Simulation summary

Compound & Space group & System & Method & Remark & Result & lab value \\
\hline
InAlN$_{2}$ & P3m1 & - & GW (G0W0 from PBE) & - & computed bandgap 1.79 eV & Al0.5In0.5N (alloy, wurtzite, P63mc): optical gap = 2.56 eV (film, sputtered on sapphire, degenerate n-type 10^20-10^21 cm-3, Burstein-Moss shifted) \\
TiTe2 & Fd-3m & - & SevenNet-l3i5 (machine-learned potential) & - & enthalpy of formation -0.70 eV/atom & TiTe2 (P-3m1): formation enthalpy = -50.9 kcal/mol \\
Sc2GeSb2Se7 & P-3m1 & -1.5% biaxial strain in the (0001) plane & DFT-HSE06 & - & computed E$_{g}$ (direct) 0.759 eV & - \\
indium(III) antimonide & - & sheet & LDA (VWN) & doubtful & DOS near E$_{F}$ (about ±0.2 eV) 0.493 states/eV per atom & - \\